Computed values

* strontium arsenide (space group Pnma), at 600 kelvin: r²SCAN+rVV10 phonon thermal conductivity in the a direction inside one 100 nm grain 0.75 W/mK, single-grain lattice thermal conductivity κ_l (b axis, 100 nm grain) 0.98 W/mK, lattice contribution to the thermal conductivity along c within one grain of size 100 nm 0.62 W/mK